* Ca3Zn4Al2 [C2/m, no. 12]: r2SCAN meta-GGA elastic constant (C11) 80.1 GPa, elastic constant (C12) 42.2 GPa, elastic constant (C13) 28.9 GPa, elastic constant (C22) 103 GPa, elastic constant (C23) 27.5 GPa, elastic constant (C33) 85.1 GPa
* Pd3Zn8 [C2/m, no. 12]: r2SCAN meta-GGA elastic constant (C46) -16.1 GPa
* cuprous chromite (CuCrO2) [C2/m, no. 12]: r2SCAN+U elastic constant (C46) -4.0 GPa
* YCuSe2 [C2/m, no. 12]: r2SCAN meta-GGA elastic constant (C46) -8.1 GPa
* C17H21N [P-1, no. 2]: r2SCAN+rVV10 elastic constant (C24) -1.6 GPa, elastic constant (C25) -0.5 GPa, elastic constant (C26) -4.1 GPa, elastic constant (C34) 4.4 GPa, elastic constant (C35) 1.8 GPa, elastic constant (C36) -0.6 GPa
* Zr2IrPt [Pmc21]: r2SCAN meta-GGA elastic constant (C11) 274 GPa, elastic constant (C12) 165 GPa, elastic constant (C13) 157 GPa, elastic constant (C22) 246 GPa, elastic constant (C23) 152 GPa, elastic constant (C33) 180 GPa
* monoclinic LiYO2 [P21/c, no. 14]: r2SCAN meta-GGA elastic constant (C44) 56.9 GPa, elastic constant (C55) 61.8 GPa, elastic constant (C66) 49.5 GPa, elastic constant (C15) 35.7 GPa, elastic constant (C25) 3.5 GPa, elastic constant (C35) 24.2 GPa
* SrNiRuGe2 [I-4m2, no. 119]: r2SCAN meta-GGA elastic constant (C11) 181 GPa, elastic constant (C12) 65.4 GPa, elastic constant (C13) 56.0 GPa, elastic constant (C33) 81.0 GPa, elastic constant (C44) 64.8 GPa, elastic constant (C66) 77.6 GPa
* PdTe2 [Pa-3]: r2SCAN meta-GGA elastic constant (C11) 105 GPa, elastic constant (C12) 61.2 GPa, elastic constant (C44) 25.6 GPa
* Ba8PdBi5 [I-4, no. 82]: r2SCAN+rVV10 elastic constant (C11) 56.8 GPa, elastic constant (C12) 14.4 GPa, elastic constant (C13) 13.4 GPa, elastic constant (C33) 49.4 GPa, elastic constant (C44) 7.9 GPa, elastic constant (C66) 12.8 GPa
* CaMg2Ag4Zn [R-3m, no. 166]: r2SCAN meta-GGA elastic constant (C11) 109 GPa, elastic constant (C12) 43.8 GPa, elastic constant (C13) 36.1 GPa, elastic constant (C33) 49.5 GPa, elastic constant (C44) 14.4 GPa, elastic constant (C14) -13.9 GPa
* ordered Mg0.75Zn0.25Pd [I4/mmm, no. 139]: r2SCAN meta-GGA (remark: elastically unstable) elastic constant (C11) 198 GPa, elastic constant (C12) 51.2 GPa, elastic constant (C13) 94.9 GPa, elastic constant (C33) 163 GPa, elastic constant (C44) 61.6 GPa, elastic constant (C66) -5.9 GPa
* RbAs2S4 [P-1, no. 2]: r2SCAN+rVV10 elastic constant (C45) 4.1 GPa, elastic constant (C46) 0.1 GPa, elastic constant (C56) 4.9 GPa
* Bi2MgF12 [P-1, no. 2]: r2SCAN+rVV10 elastic constant (C11) 49.9 GPa, elastic constant (C12) 15.2 GPa, elastic constant (C13) 12.5 GPa, elastic constant (C22) 69.7 GPa, elastic constant (C23) 19.5 GPa, elastic constant (C33) 42.6 GPa
* NiAs-type ScTe [P63/mmc]: r2SCAN+rVV10 elastic constant (C11) 101 GPa, elastic constant (C12) 37.0 GPa, elastic constant (C13) 63.1 GPa, elastic constant (C33) 116 GPa, elastic constant (C44) 66.0 GPa
* BaCaMg2Rh [P4/mmm]: r2SCAN meta-GGA elastic constant (C11) 73.7 GPa, elastic constant (C12) 15.2 GPa, elastic constant (C13) 16.4 GPa, elastic constant (C33) 86.2 GPa, elastic constant (C44) 13.5 GPa, elastic constant (C66) 13.5 GPa
* Sc3ZrB8 [P6/mmm, no. 191]: r2SCAN meta-GGA elastic constant (C11) 532 GPa, elastic constant (C12) 46.0 GPa, elastic constant (C13) 75.4 GPa, elastic constant (C33) 409 GPa, elastic constant (C44) 203 GPa
* BaBiSb [P21/m, no. 11]: r2SCAN+rVV10 elastic constant (C46) 3.2 GPa
* monoclinic Ag2Mo2O7 [P21/c]: r2SCAN meta-GGA elastic constant (C11) 124 GPa, elastic constant (C12) 59.8 GPa, elastic constant (C13) 49.0 GPa, elastic constant (C22) 89.7 GPa, elastic constant (C23) 52.6 GPa, elastic constant (C33) 77.2 GPa
* Sr2FeScO5 [Cmc21, no. 36]: r2SCAN+U elastic constant (C44) 64.5 GPa, elastic constant (C55) 56.2 GPa, elastic constant (C66) 73.4 GPa
* Ca2SnMoO6 [P21/c]: r2SCAN meta-GGA elastic constant (C11) 255 GPa, elastic constant (C12) 143 GPa, elastic constant (C13) 103 GPa, elastic constant (C22) 297 GPa, elastic constant (C23) 108 GPa, elastic constant (C33) 301 GPa
* ScMg5Ga6 [Immm, no. 71]: r2SCAN meta-GGA elastic constant (C44) 32.1 GPa, elastic constant (C55) 37.3 GPa, elastic constant (C66) 30.3 GPa
* UB4O8 [C2/c]: r2SCAN+U elastic constant (C46) 13.6 GPa
* C5H4CdN10 [P-1]: r2SCAN+rVV10 elastic constant (C24) -3.1 GPa, elastic constant (C25) 1.5 GPa, elastic constant (C26) -2.9 GPa, elastic constant (C34) -0.7 GPa, elastic constant (C35) 2.5 GPa, elastic constant (C36) -1.3 GPa